metathesis reaction SiHCl₃ + BBr₃ → SiHBrCl₂ + BBr₂Cl in the gas phase; PW6B95-D3(BJ)//ωB97X-D3(BJ) (remark: not checked against measurements); activation enthalpy ΔH‡ at 298 K for the singlet pathway from isolated reactants: 113.8 kJ/mol
one extra Y atom in porous carbon-doped silicon oxide (SiCOH) with two methyl groups for each three Si, charge 0, mean over cells' lowest sites; r2SCAN+rVV10 on r2SCAN geometries (remark: not checked against measurements; the glass is a bond-switching model); formation energy in the Y-rich limit (bulk Y reference): 0.60 eV; solution energy relative to an isolated Y atom: -3.74 eV
La:HfO₂ in the antipolar Pbca phase, 12.5 cation% La, with compensating V_O on 3.12% of O sites, clamped to the polar phase's (001) plane at -2% biaxial strain, in its own lowest orientation, one quasi-random Hf28La4O62 cell; PBEsol (remark: not checked against measurements); shortest pseudocubic lattice parameter: 4.989 Å; length of the middle pseudocubic axis: 5.156 Å; longest pseudocubic lattice constant: 5.292 Å
CH₃CH₂OH(ads) on Mo(110) with an initial EtCp coverage of 2.3 per nm², 1.75 nm² cell; rev-vdW-DF2; Bader charge on the adsorbate (net): -0.08 e; adsorption-induced work function shift Δφ: 0.00 eV; top harmonic vibrational frequency of the adsorbed species: 3278 1/cm
EtOH adsorbed on β-Si3N4(10-10) with 4.5 NH2 and 4.5 NH per nm², coverage 0.76 per nm², intact; r2SCAN+rVV10; E_def(surface): 0.12 eV; ΔE_def of the adsorbate: 0.03 eV; interaction energy between the deformed adsorbate and the deformed surface: -0.91 eV; dispersion component of the adsorption energy from the nonlocal correlation functional: -0.26 eV
cubic yttria, hydrogen interstitial defect neighboring fluorine at the oxygen position, charge -1, spin 1/2, about C1 symmetry, nucleus: Y with 6 O at 2.25 to 2.37 Å, 3.74 Å from the atom with the most spin; HSE06 (remark: hardly checked against measurements for such a metal; the orbital term is left out, and may be large; the isotropic part lacks core polarization); ⁸⁹Y hyperfine A-tensor eigenvalue of smallest magnitude: -18.3 MHz; ⁸⁹Y principal hyperfine coupling constant (intermediate in magnitude): -19.3 MHz; ⁸⁹Y principal hyperfine coupling constant (largest in magnitude): -27.0 MHz
In-Ga-Zn oxide (amorphous, 1:4:1 metal atomic ratio), Ga atom (neighbours O at 1.81, 1.86 and 1.87 Å; H at 1.63 Å; nearest metal Ga at 2.95 Å; 1.63 Å from the defect) at an O vacancy holding one H (charge +1; as H on metal; the missing O was bonded to 3 Ga and 1 Zn; nearest metals Ga at 1.8 Å, Ga at 2.0 Å, Ga at 2.4 Å, Zn at 2.6 Å and Ga at 3.6 Å); r2SCAN ΔSCF (remark: not checked against measurements; a learned potential made the glass; without the cell's charged background, about 0.2 eV higher per unit of positive charge); XPS chemical shift ΔE_b of the Ga 2p level relative to its mean in the defect-free film: 0.05 eV
gas-phase dissociative ionization e⁻ + Al(OH)(Me-amd)2 → Al(OH)(Me-amd) + Me-amd⁺ (rearranged) + 2 e⁻, Me-amd: N,N'-dimethylacetamidinato; PBE0-D3(BJ)//ωB97X-D3(BJ) (remark: not checked against measurements); thermodynamic energy threshold E_thr at 0 K: 12.76 eV
amorphous indium zinc oxide with an atomic In:Zn ratio of 1:5, O atom (bonded to 4 Zn at 1.92 to 2.00 Å), defect-free, quenched sample 5; LAK on r2SCAN geometries (remark: such values missed their lab check; a learned potential made the glass); C_Q(¹⁷O): -1.50 MHz
near-interface oxygen vacancy in a-La₂O₃/a-SiO₂, 4.0 Å into the amorphous La2O3 from interface 2, at a site bonded to 4 La; TASK (remark: one site in one model; the same calculation in HSE06 missed its lab check); 0/-1 trap level above the valence band edge of amorphous La₂O₃: 3.77 eV
H-covered AlN(000-1), reaction AlCH3(g) + H* → AlH(CH3)* (insertion in a surface bond) at a surface N atom, H on three top atoms in four, 1.00 nm² cell; r2SCAN+rVV10; newly formed Al–N bond distance in the final state: 2.00 Å; newly formed Al–H bond distance in the final state: 1.62 Å
hydrogen-terminated germanium (111) with one hydrogen atom on every surface atom, band of the bend of GeH bonded to three Ge (10 modes per cell) at the reacting site before the step Ge-H* + Hf(NMe2)4 → Ge-Hf(NMe2)3* + HNMe2, 1.2 nm² cell; r2SCAN+rVV10; mean harmonic wavenumber weighted by IR intensity: 568 1/cm; ν̃_harm with H replaced by ²H: 406 1/cm
tantalum mononitride (#187), gallium diffusion by exchange with a vacancy, on N's site, paired with a vacancy of N; RPBE on r2SCAN geometries (remark: not checked against measurements; activation energies built on it missed their lab check); migration energy in the (001) plane: 3.76 eV; upper bound on the migration barrier for three-dimensional diffusion: 5.49 eV; highest saddle-point energy for solute jumps, relative to the most stable solute–vacancy pair: 2.24 eV
gaseous Mo(NH2NH)CpCl2; ωB97M-V//ωB97X-D3(BJ); ground-state spin multiplicity: 3
ordinary Al–O bond in the vicinity of the interface of amorphous Al₂O₃ on amorphous SiO₂, 0.6 Å into the amorphous Al2O3 from interface 1, total charge 0, reaction: among the atoms of Al-O + HF, a step that breaks Al-O, Al-O, Al-F and O-H and forms Al-F, Al-F, O-H and O-H; r2SCAN (remark: one path at one site in one model; a more direct path may be much lower; only H's modes are counted; not checked against measurements); zero-point vibrational energy (ZPVE) correction to the forward barrier height, with H: -0.031 eV; ZPE correction to the forward barrier (D): -0.022 eV; ZPE(transition state) − ZPE(final state) for hydrogen: 0.004 eV; change in reverse barrier height due to zero-point energy, D case: 0.003 eV; ZPE(final state) − ZPE(initial state), H isotope: -0.035 eV; zero-point energy contribution to ΔE of reaction, with deuterium: -0.025 eV
indium(III) nitride (#186), wurtzite structure, in tension along [10-10], other stresses relaxed; RPBE (remark: not checked against measurements); ε_eng at peak tensile stress: 20 %